amorphous In-Zn oxide (In:Zn = 1:2), O atom (neighbours Zn at 1.95 Å (which has 4 O), Zn at 2.03 Å (4 O), Zn at 2.06 Å (4 O), In at 2.18 Å (6 O)), defect-free, quenched sample 6, 1 eV broadening, energy scale calibrated to ZnO's measured peak by LAK with a full core hole on r2SCAN geometries (remark: such values missed their lab check; a learned potential made the glass) → O K-edge absorption onset at a cross section of 0.25 Mb 532.00 eV, center of gravity of the O K-edge absorption from 528 to 548 eV 538.21 eV, oxygen K-edge absorption peak energy (1st of 3 peaks) 534.8 eV, absorption peak position E<sub>peak</sub> at the O K edge (peak 2 of 3) 537.3 eV, O K-edge XAS peak energy E<sub>peak</sub> (3rd of 3) 542.5 eV
amorphous Ga<sub>2</sub>O<sub>3</sub> (a-Ga<sub>2</sub>O<sub>3</sub>), O atom (neighbours Ga at 1.90 Å (which has 4 O), Ga at 1.90 Å (4 O), Ga at 1.98 Å (5 O)), defect-free, quenched sample 8, 1 eV broadening, energy scale calibrated to ZnO's measured peak by LAK with a full core hole on r2SCAN geometries (remark: such values missed their lab check; a learned potential made the glass) → O K-edge absorption onset at a cross section of 0.25 Mb 532.99 eV, center of gravity of the O K-edge absorption from 528 to 548 eV 538.91 eV, oxygen K-edge absorption peak energy (1st of 3 peaks) 534.9 eV, absorption peak position E<sub>peak</sub> at the O K edge (peak 2 of 3) 538.4 eV, O K-edge XAS peak energy E<sub>peak</sub> (3rd of 3) 547.1 eV
amorphous indium gallium oxide with an atomic In:Ga ratio of 1:2, O atom (neighbours Ga at 1.89 Å (which has 5 O), Ga at 1.91 Å (5 O), In at 2.11 Å (5 O)), defect-free, quenched sample 5, 1 eV broadening, energy scale calibrated to ZnO's measured peak by r2SCAN with half a core hole (remark: such values missed their lab check; a learned potential made the glass) → O K-edge absorption onset at a cross section of 0.25 Mb 531.90 eV, center of gravity of the O K-edge absorption from 528 to 548 eV 539.15 eV, oxygen K-edge absorption peak energy (1st of 2 peaks) 534.8 eV, absorption peak position E<sub>peak</sub> at the O K edge (peak 2 of 2) 538.9 eV
amorphous indium gallium oxide with an atomic In:Ga ratio of 2:1, O atom (neighbours Ga at 1.90 Å (which has 5 O), In at 2.03 Å (4 O), In at 2.04 Å (5 O)), defect-free, quenched sample 1, 1 eV broadening, energy scale calibrated to ZnO's measured peak by r2SCAN with half a core hole (remark: such values missed their lab check; a learned potential made the glass) → O K-edge absorption onset at a cross section of 0.25 Mb 531.80 eV, center of gravity of the O K-edge absorption from 528 to 548 eV 539.05 eV, oxygen K-edge absorption peak energy (1st of 4 peaks) 533.4 eV, absorption peak position E<sub>peak</sub> at the O K edge (peak 2 of 4) 538.4 eV, O K-edge XAS peak energy E<sub>peak</sub> (3rd of 4) 541.0 eV, O K-edge XANES peak energy (peak 4 of 4) 546.3 eV
amorphous oxide with a metal composition of In:Ga:Zn = 2:1:3, O atom (neighbours Ga at 1.92 Å (which has 5 O), Zn at 1.98 Å (5 O), Zn at 1.98 Å (4 O), Ga at 2.14 Å (4 O); 2.7 Å from the defect) at an O vacancy (charge 0; the missing O was bonded to 1 In, 1 Ga and 2 Zn; nearest metals Ga at 1.7 Å, In at 1.9 Å, Zn at 2.0 Å, Zn at 2.6 Å and Ga at 2.8 Å), 1 eV broadening, energy scale calibrated to ZnO's measured peak by r2SCAN with half a core hole (remark: such values missed their lab check; a learned potential made the glass; it may ionize in a larger cell) → O K-edge absorption onset at a cross section of 0.25 Mb 531.68 eV, center of gravity of the O K-edge absorption from 528 to 548 eV 539.24 eV, oxygen K-edge absorption peak energy (1st of 3 peaks) 533.2 eV, absorption peak position E<sub>peak</sub> at the O K edge (peak 2 of 3) 540.1 eV, O K-edge XAS peak energy E<sub>peak</sub> (3rd of 3) 542.3 eV
amorphous gallium zinc oxide with an atomic Ga:Zn ratio of 1:2, O atom (neighbours Ga at 1.82 Å (which has 4 O), Ga at 1.89 Å (4 O), Zn at 2.00 Å (4 O)), defect-free, quenched sample 5, 1 eV broadening, energy scale calibrated to ZnO's measured peak by LAK with a full core hole on r2SCAN geometries (remark: such values missed their lab check; a learned potential made the glass) → O K-edge absorption onset at a cross section of 0.25 Mb 532.34 eV, center of gravity of the O K-edge absorption from 528 to 548 eV 538.63 eV, oxygen K-edge absorption peak energy (1st of 3 peaks) 535.8 eV, absorption peak position E<sub>peak</sub> at the O K edge (peak 2 of 3) 540.5 eV, O K-edge XAS peak energy E<sub>peak</sub> (3rd of 3) 544.2 eV
amorphous gallium zinc oxide with an atomic Ga:Zn ratio of 1:5, O atom (of a hydroxyl; neighbours Zn at 1.92 Å (which has 4 O), Zn at 1.95 Å (4 O); H at 0.991 Å; 0.99 Å from the defect) at interstitial H (charge +1; as a hydroxyl; nearest metals Zn at 2.5 Å, Zn at 2.5 Å, Zn at 2.6 Å, Zn at 2.8 Å and Zn at 2.9 Å), 1 eV broadening, energy scale calibrated to ZnO's measured peak by LAK with a full core hole on r2SCAN geometries (remark: such values missed their lab check; a learned potential made the glass; includes a lasting rearrangement of the glass) → O K-edge absorption onset at a cross section of 0.25 Mb 533.40 eV, center of gravity of the O K-edge absorption from 528 to 548 eV 539.49 eV, oxygen K-edge absorption peak energy (1st of 2 peaks) 535.1 eV, absorption peak position E<sub>peak</sub> at the O K edge (peak 2 of 2) 538.7 eV
amorphous Ga-Zn oxide (Ga:Zn = 5:1), O atom (of those within 4 Å) whose 1s level changes most at an O vacancy (charge 0) by r2SCAN with a full core hole (remark: such values missed their lab check; a learned potential made the glass; some sites include a lasting rearrangement of the glass) → mean of 32 site-resolved O K-edge NEXAFS onsets (threshold of 0.25 Mb, spectra broadened by 1 eV and calibrated to the experimental peak of ZnO) 532.33 eV, min E<sub>onset</sub> of the O K edge (32 sites, σ<sub>abs</sub> = 0.25 Mb, broadening 1 eV, aligned to exp. ZnO peak) 531.49 eV, 32-site maximum of the O K-shell photoabsorption threshold E<sub>th</sub> (0.25 Mb crossing, 1 eV smearing, calibrated to the experimental ZnO peak position) 533.25 eV, O K-edge NEXAFS onset scatter (1σ, N = 32 sites) 0.45 eV, mean O K-edge absorption onset over the 3 sites bonded to 2 Ga (cross-section threshold 0.25 Mb, 1 eV broadening, calibrated to the measured ZnO peak) 531.64 eV, photon energy at which the O K-edge cross-section first reaches 0.25 Mb, averaged over the 14 sites bonded to 2 Ga and 1 Zn (1 eV broadening, calibrated to the measured ZnO peak) 532.35 eV
amorphous oxide with a metal composition of In:Ga:Zn = 1:4:1, O atom (neighbours Ga at 1.80 Å (which has 4 O), Ga at 1.81 Å (4 O)), defect-free, quenched sample 4, rearranged to a lower form, 1 eV broadening, energy scale calibrated to ZnO's measured peak by r2SCAN with half a core hole (remark: such values missed their lab check; a learned potential made the glass) → O K-edge absorption onset at a cross section of 0.25 Mb 532.28 eV, center of gravity of the O K-edge absorption from 528 to 548 eV 538.81 eV, oxygen K-edge absorption peak energy (1st of 2 peaks) 535.1 eV, absorption peak position E<sub>peak</sub> at the O K edge (peak 2 of 2) 537.8 eV
amorphous oxide with a metal composition of In:Ga:Zn = 3:2:1, O atom (neighbours In at 2.06 Å (which has 5 O), In at 2.07 Å (5 O), In at 2.15 Å (6 O)), defect-free, quenched sample 8, 1 eV broadening, energy scale calibrated to ZnO's measured peak by LAK with a full core hole on r2SCAN geometries (remark: such values missed their lab check; a learned potential made the glass) → O K-edge absorption onset at a cross section of 0.25 Mb 531.11 eV, center of gravity of the O K-edge absorption from 528 to 548 eV 538.16 eV, oxygen K-edge absorption peak energy (1st of 4 peaks) 532.3 eV, absorption peak position E<sub>peak</sub> at the O K edge (peak 2 of 4) 535.2 eV, O K-edge XAS peak energy E<sub>peak</sub> (3rd of 4) 539.7 eV, O K-edge XANES peak energy (peak 4 of 4) 546.4 eV
amorphous InGaZnO4 (cooled at 3 K/ps), O atom (of a hydroxyl; neighbours Ga at 1.94 Å (which has 5 O), In at 2.29 Å (6 O), In at 2.62 Å (6 O); H at 0.972 Å; 0.97 Å from the defect) at interstitial H (charge +1; as a hydroxyl; nearest metals Ga at 2.5 Å, In at 2.7 Å, Ga at 2.9 Å, In at 3.1 Å and Zn at 3.1 Å), 1 eV broadening, energy scale calibrated to ZnO's measured peak by LAK with a full core hole on r2SCAN geometries (remark: such values missed their lab check; a learned potential made the glass) → O K-edge absorption onset at a cross section of 0.25 Mb 533.63 eV, center of gravity of the O K-edge absorption from 528 to 548 eV 538.89 eV, oxygen K-edge absorption peak energy (1st of 2 peaks) 535.5 eV, absorption peak position E<sub>peak</sub> at the O K edge (peak 2 of 2) 539.1 eV
amorphous indium zinc oxide with an atomic In:Zn ratio of 1:5, O atom (neighbours Zn at 1.91 Å (which has 4 O), Zn at 1.94 Å (4 O), Zn at 1.95 Å (4 O), Zn at 2.11 Å (4 O)), defect-free, quenched sample 4, 1 eV broadening, energy scale calibrated to ZnO's measured peak by r2SCAN with a full core hole (remark: such values missed their lab check; a learned potential made the glass) → O K-edge absorption onset at a cross section of 0.25 Mb 532.02 eV, center of gravity of the O K-edge absorption from 528 to 548 eV 538.55 eV, oxygen K-edge absorption peak energy (1st of 2 peaks) 535.5 eV, absorption peak position E<sub>peak</sub> at the O K edge (peak 2 of 2) 537.4 eV